Calculated properties

HSE predicts that substitutional cadmium on the aluminum site (Cd_Al) in cubic InAl₃P₄ (P4̄3m, #215) (chemically ordered alloy) has a d_min(Cd–P), q = +1 of 2.54 Å, a Cd off-site displacement, q = +1 of 0.03 Å, a d_min(Cd–P), q = 0 of 2.51 Å, a Cd off-site displacement, q = 0 of 0.08 Å, a d_min(Cd–P), q = -1 of 2.53 Å and a Cd off-site displacement, q = -1 of 0.01 Å.
DD-RSH-CAM predicts that substitutional cadmium on the aluminum site (Cd_Al) in zinc-blende aluminium phosphide (F4̄3m, #216) (remark: this charge state isn't settled) has a d_min(Cd–P), q = 0 of 2.49 Å and a Cd off-site displacement, q = 0 of 0.07 Å.